Simulation summary

Compound  Space group  Theory  Remark  Result
PtNiCu$_2$  C2/m  DFT-r2SCAN  doubtful  mean Fermi velocity 4.657 10⁵ m/s
MgPb  Pmma  PBE+D3(BJ)  -  mean Fermi velocity 12.20 10⁵ m/s
CoPtAgAl  F$\bar{4}$3m  DFT-PBEsol  -  mean Fermi velocity 3.228 10⁵ m/s; spin polarisation near the Fermi level -45.10 %
hcp yttrium  -  DFT-r2SCAN  doubtful  mean Fermi velocity 2.879 10⁵ m/s
NiCu$_2$  I4/mmm  DFT-PBEsol  -  mean Fermi velocity 4.603 10⁵ m/s
actinium  Fm$\bar{3}$m  DFT-PBEsol  doubtful  mean Fermi velocity 4.036 10⁵ m/s
hafnium nitride  P6$_3$/mmc  vdW-DF2  doubtful  mean Fermi velocity 4.827 10⁵ m/s
TaPbPCl  P3m1  rSCAN  doubtful  mean Fermi velocity 5.368 10⁵ m/s